Computed values

When AlB2PAs2 (Imm2) (-2% uniaxial strain along [010]) is calculated with PBEsol, the longest distance from Al to its first shell of neighbours is 2.424 Å and the mean transverse strain is 0.409 %.